Formula  Space group  System  Method  Result  measured
rocksalt SrSe  Fm3̄m  at 4 GPa  PBEsol0  theoretical band gap E_g 3.78 eV  SrSe (NaCl structure, Fm-3m) at ambient pressure: band gap = 3.81 eV (2 K, indirect, X-Gamma)
B2 GaRu  Pm3̄m  -  r2SCAN meta-GGA  electron-phonon coupling constant λ 0.497; 300 K electron mean free path 5.939 nm  -
hawleyite (CdS)  -  at 2 GPa  HSE06 hybrid DFT  theoretical band gap E_g 1.93 eV  CdS (sphalerite, F-43m) at ambient pressure: band gap = 2.42 eV (298 K)
rhombohedral Ge1 Mg2 O6 Si1  R3  -  DFT-LDA  mean atomic volume 9.0 Å3/atom  -